Computed values

| Crystal | Case | Functional | Remark | Activation barrier from the adsorbed state [eV] | Transition-state energy referenced to the reactants at infinite separation [eV] |
|---|---|---|---|---|---|
| non-crystalline SiO2 with 4.1 surface OH groups per square nanometer | reaction BuCCH → C6H9* + H* (by C-H scission, opening one of the surface's Si-O bonds; BuCCH = 1-hexyne), 1.45 nm² cell | ωB97M-V//r2SCAN+rVV10 | r2SCAN+rVV10 missed its lab check on barriers; a higher saddle may lie on the way; one patch of a glass that a learned potential made; the slab has a lower form | 2.46 | 1.49 |